Computed values

* amorphous SiO₂ with 4.1 OH/nm², band of the antisymmetric Hf-O stretch of OH bonded to Hf (mixed with the motion of the slab's own bonds; one mode per cell) at the reacting site before the step O-H* + O-Hf(OH)3* → (O)2Hf(OH)2* + H2O (earlier: HfCl4 binds at O-H and loses Cl as HCl, then H2O replaces the grafted group's Cl with OH, releasing HCl (three times)), computational cell 1.5 nm² in area: r2SCAN+rVV10 (remark: not checked against measurements; one small patch, and a learned potential made the glass; less sure, as it couples to atoms that were held) IR band intensity per simulation cell (electric field along the surface normal) 32 km/mol